First-principles data

Compound  Space group  Functional  States at the Fermi level [per eV per atom]
Ir2Zn  C2/m  r2SCAN  0.76
BaNiSn2  R-3m  r2SCAN  0.41
Ag3Zn3Al  P6_3/m  r2SCAN  0.25
Zr3NiIr2ZnGa2  Amm2  r2SCAN  0.53
Y3Mg3Au2Ga  P-62m  r2SCAN  0.66
Ba2Mg15Zn2  R-3m  r2SCAN  0.48
Sc3ZrN4  Cmmm  r2SCAN  0.15
ScGa2  Cmmm  r2SCAN  0.40
Sr3Mg2In  P-3m1  r2SCAN  0.65
Zr5Co2Ni  I4/mcm  r2SCAN  1.10
Ca2Rh4Sn3Sb  P-4m2  r2SCAN  0.46
Bi2In3S7  Cmc2_1  r2SCAN+rVV10  0.29